PBEsol on HSE06 geometries gives palladium incorporated on the zinc sublattice in zincite (zinc(II) oxide) (charge 0, spin 1, about Cs symmetry, nucleus: Zn with 4 O at 1.96 to 1.99 Å, 3.12 Å from the atom with the most spin, mean of 2 alike) (remark: the isotropic part lacks core polarization) an isotropic ⁶⁷Zn hyperfine coupling a of -1.54 MHz and an axial ⁶⁷Zn hyperfine coupling b (A∥ = a + 2b) of -0.28 MHz.
DD-PBE0 on HSE06 geometries predicts that a pair made of tungsten incorporated on the indium sublattice and zinc on the gallium site in InGaZnO4 (IGZO) (space group P2/m) (Ga and Zn ordered in rows, charge 0, spin 1, on the In site with 6 O at a mean 2.19 Å, about Cs symmetry, nucleus: Zn with 4 O at 1.97 to 2.07 Å, part of the defect, 3.62 Å from the atom with the most spin) (remark: sensitive to the k-mesh; the isotropic part lacks core polarization) has an isotropic ⁶⁷Zn hyperfine coupling a of 2.06 MHz and an axial ⁶⁷Zn hyperfine coupling b (A∥ = a + 2b) of 0.15 MHz.